DFT results

r2SCAN meta-GGA run on tetragonal BaY2PdO5 in P4/mbm, #127, temperature: 600 K finished: Λ_median of heat-carrying phonons = 3.5 nm, median group velocity of heat-carrying phonons = 2.7 km s⁻¹, κ-weighted median phonon relaxation time = 1.6 ps
r²SCAN+U run on orthorhombic AgCoPdO4 in Imma, #74, temperature: 600 K finished: Λ_median of heat-carrying phonons = 7.5 nm, median group velocity of heat-carrying phonons = 2.5 km s⁻¹, κ-weighted median phonon relaxation time = 3.4 ps
r2SCAN meta-GGA run on trigonal Mg2SiO4 in P-3m1, #164, temperature: 600 K finished: Λ_median of heat-carrying phonons = 6.4 nm, median group velocity of heat-carrying phonons = 4.6 km s⁻¹, κ-weighted median phonon relaxation time = 1.4 ps
r2SCAN meta-GGA run on monoclinic NbP2O7 in P21, #4, temperature: 300 K finished: Λ_median of heat-carrying phonons = 14 nm, median group velocity of heat-carrying phonons = 2.9 km s⁻¹, κ-weighted median phonon relaxation time = 4.7 ps
r2SCAN meta-GGA run on trigonal ZnO in P3m1, #156, temperature: 300 K finished: Λ_median of heat-carrying phonons = 110 nm, median group velocity of heat-carrying phonons = 2.9 km s⁻¹, κ-weighted median phonon relaxation time = 38 ps
r²SCAN+rVV10 run on orthorhombic Rb2NaAlAs2 in Ibam, #72, temperature: 300 K finished: Λ_median of heat-carrying phonons = 27 nm, median group velocity of heat-carrying phonons = 1.9 km s⁻¹, κ-weighted median phonon relaxation time = 11 ps
r2SCAN meta-GGA run on monoclinic CsIn5S8 in C2/m, #12, temperature: 300 K finished: Λ_median of heat-carrying phonons = 2.8 nm, median group velocity of heat-carrying phonons = 1.7 km s⁻¹, κ-weighted median phonon relaxation time = 1.9 ps
r²SCAN+U run on orthorhombic BaFe2O4 in Cmc21, #36, temperature: 300 K finished: Λ_median of heat-carrying phonons = 40 nm, median group velocity of heat-carrying phonons = 2.5 km s⁻¹, κ-weighted median phonon relaxation time = 13 ps
r2SCAN meta-GGA run on trigonal Li2EuSiO4 in P3121, #152, temperature: 600 K finished: Λ_median of heat-carrying phonons = 17 nm, median group velocity of heat-carrying phonons = 3.0 km s⁻¹, κ-weighted median phonon relaxation time = 5.5 ps
r²SCAN+rVV10 run on rhombohedral Sr6N2Te3 in R-3c, #167, temperature: 300 K finished: Λ_median of heat-carrying phonons = 22 nm, median group velocity of heat-carrying phonons = 2.2 km s⁻¹, κ-weighted median phonon relaxation time = 9.3 ps
r2SCAN meta-GGA run on tetragonal ErBi2O4Cl in P4/mmm, #123, temperature: 300 K finished: Λ_median of heat-carrying phonons = 27 nm, median group velocity of heat-carrying phonons = 2.2 km s⁻¹, κ-weighted median phonon relaxation time = 12 ps
r2SCAN meta-GGA run on rhombohedral Sr6CdSn(BO3)6 in R-3, #148, temperature: 300 K finished: Λ_median of heat-carrying phonons = 24 nm, median group velocity of heat-carrying phonons = 2.9 km s⁻¹, κ-weighted median phonon relaxation time = 6.3 ps